Q: What does r²SCAN give for manganese diffusion along the Σ5 (210)[001] symmetric tilt grain boundary in fcc rhodium (remark: this method missed its lab check)?
A: The energy penalty for substitutional occupancy by Mn relative to its most stable state there is 0.00 eV, the energy of the Mn–vacancy complex on Rh sites above the most stable Mn configuration there is 0.86 eV and the relative stability of the Mn interstitial/interstitialcy (energy above the lowest-energy Mn state there) is 0.83 eV.

Q: What does r²SCAN give for Mn diffusion along the symmetrical [1-10] tilt boundary (Σ = 3, (112) boundary plane) in face-centred cubic Cu (remark: this method missed its lab check)?
A: The energy penalty for substitutional occupancy by Mn relative to its most stable state there is 0.00 eV, the energy of the Mn–vacancy complex on Cu sites above the most stable Mn configuration there is 0.74 eV and the relative stability of the Mn interstitial/interstitialcy (energy above the lowest-energy Mn state there) is 1.16 eV.

Q: What does RPBE give for Mn diffusion along the (11-22)[1-100] symmetric tilt grain boundary in hcp Ru (remark: the same calculation in r2SCAN missed its lab check)?
A: The energy penalty for substitutional occupancy by Mn relative to its most stable state there is 0.00 eV, the energy of the Mn–vacancy complex on Ru sites above the most stable Mn configuration there is 2.11 eV and the relative stability of the Mn interstitial/interstitialcy (energy above the lowest-energy Mn state there) is 2.52 eV.

Q: What does PBEsol give for Mn diffusion along the coincidence interface of Ru(0001) with β-Si3N4(0001) (near-coincidence 25:3 cell, rotated through 30°, Si3N4 layer under 2.6% and 2.6% in-plane strain) (remark: the same calculation in r2SCAN missed its lab check; an idealized interface)?
A: The energy penalty for substitutional occupancy by Mn relative to its most stable state there is 0.00 eV, the energy of the Mn–vacancy complex on Ru sites above the most stable Mn configuration there is 1.04 eV and the relative stability of the Mn interstitial/interstitialcy (energy above the lowest-energy Mn state there) is 0.77 eV.